First-principles data

formula; symmetry; method; remark; mixing enthalpy with respect to F4̄3m BeTe and F4̄3m BeO [meV per atom]
Be4TeO3; P-43m; r²SCAN+D3(BJ); doubtful: it includes the strain energy of another functional's geometry; 774.7
Be2TeO; P-4m2; WC; doubtful: it includes the strain energy of another functional's geometry; 654.1